| compound | space group | case | theory | remark | electron affinity [eV] |
|---|---|---|---|---|---|
| LiPoO2Br | P21/m | (010) surface, 8.2 Å thin film | r²SCAN+rVV10 | - | 3.43 |
| GaSF | - | Ge substituting for Ga (GeGa) in a sheet, site fraction 1/12 | HSE06 | - | 5.54 |
| K2Pd3Te4 | Fmmm | (001) surface, 13.5 Å thin film | r²SCAN+SOC | - | 2.99 |
| BaIn2Te4 | P4/nbm | (101) surface, 8.1 Å film | vdW-DF3-opt2 | - | 4.21 |
| Mo2Se3Te | - | sheet | LDA | doubtful | 4.21 |
| CaMg2AsSb | P3m1 | (11-20) surface, 11.2 Å thin film | PBEsol | - | 3.45 |
| MgZn5O6 | C2/m | (100) surface, 12.8 Å thin film | HISS | - | 2.70 |
| InGa3Se3S | - | sheet | PBEsol | - | 4.04 |
| CaSn2Te3 | - | thin film exposing the (001) face, roughly 13 Å in thickness, a {110} face of the cubic parent, outermost tellurium substituted with selenium | LDA | - | 4.61 |
| TlInF3 | C2/m | (010) surface, 4.4 Å thin film | r2SCAN | - | 3.12 |
| AuGaS2 | Cc | (010) surface, 4.2 Å thin film | HISS | - | 3.50 |
| CuGe2As3 | Imm2 | (100) surface, 4.0 Å thin film | PBEsol | - | 4.35 |
| HgZn2S3 | - | thin film exposing the (11-20) face, ~8 Å thick, indexed on the ordered crystal's axes | LDA | - | 4.31 |
| MgCdZnTe3 | Imm2 | (010) surface, 11.2 Å film | optB86b-vdW | - | 3.87 |
| CuAsSe2 | - | thin film exposing the (100) face, roughly 8 angstroms thick, using the ordered phase's crystallographic axes, outermost arsenic atoms replaced by phosphorus | LDA | - | 4.93 |
| CsNa2Bi | Fm-3m | (110) surface, 11.5 Å thin film | TM | - | 2.18 |